Computed values

Calculations on a (110)-oriented surface of tetragonal Sr3YZn4 (P4/mmm, tetragonal) (5.3 Å thin film) with hybrid DFT (HSE06) (remark: doubtful: it includes the strain energy of another functional's geometry) yield a surface energy of 0.61 J/m2.